Computed values

MgLuNO [Pmma] was studied in GGA-PBEsol, where its effective mass of electrons equals 0.28 m_0.
Rb2Ag2ThO4 [C2/m] was studied in r2SCAN meta-GGA, where its effective mass of electrons equals 0.61 m_0.
LuScO4 [Cm] was studied in r2SCAN meta-GGA (remark: doubtful), where its effective mass of electrons equals 3.83 m_0.
ordered Sr0.5Ca0.5SO4 [R-3] was studied in GGA-PBEsol, where its effective mass of electrons equals 0.49 m_0.